First-principles data

DFT (PBEsol) gives In3GaP2As2 in Amm2 a volume per atom of 25.4 Å3/atom. HSE06 hybrid DFT gives Hf$_4$Si$_2$CN in #164 a bulk modulus of 182 GPa. SevenNet-l3i5 (machine-learned potential) predicts that Rb$_2$Sn$_2$PBi in #156 has a softest optical mode frequency at q = 0 (negative if unstable) of 21.22 cm^-1. r2SCAN meta-GGA gives MoFe$_2$B$_4$ in #71 (+1% biaxial strain in the (001) plane) a net spin moment of 0.37 μB per atom. PET-MAD-S 1.6 (machine-learned potential) predicts that In4NPAs2 in P-4m2 has an arithmetic mean of the Voigt and Reuss shear moduli of 32.14 GPa, a polycrystalline Young's modulus (Hill) of 83.99 GPa, a C11 of 125.7 GPa, a C12 of 35.37 GPa, a C13 of 57.79 GPa and a C33 of 98.59 GPa. vdW-DF3-opt1 predicts that Cs2LiLaI6 in Fm-3m has a calculated minimum direct band gap of 3.111 eV. r2SCAN meta-GGA predicts that TiPtNi$_2$Si$_4$ in #6 (-1% uniaxial strain along [001]) has a calculated band gap of 0.00 eV. vdW-DF3-opt1 predicts that HfMnIrGe in F-43m (remark: without LO-TO splitting) has an ω$_{max}$(Γ) of 225 cm^-1.